Ga<sub>6</sub>PSb<sub>4</sub>As in C2, no. 5 was studied in hybrid DFT (HSE06), where its avg. distance from As to its 4 NNs equals 2.491 Å and its avg. distance from Sb to its 4 NNs equals 2.642 Å.